a CuInP2S6-type monolayer of CuInP2Se6, at +4% biaxial strain, in a form with the mobile ion in the middle plane, moved towards the phosphorus, on the polar form's lattice by r²SCAN (remark: not checked against measurements) => energy difference from the polar phase 197.58 meV per 10-atom cell